Calculated properties

r2SCAN gives La2MgGeO6 [R-3] an atomic volume of 11.7 Å^3/atom.
r2SCAN predicts that Cu1 Mg1 Mo2 N3 [P-3m1] has an atomic volume of 10.4 Å^3/atom.
r2SCAN+U+rVV10 predicts that Mn1 O4 Pb3 [P6_3/m] has an atomic volume of 20.4 Å^3/atom.
r2SCAN predicts that LaYTiO5 [P21/c] has an atomic volume of 14.5 Å^3/atom.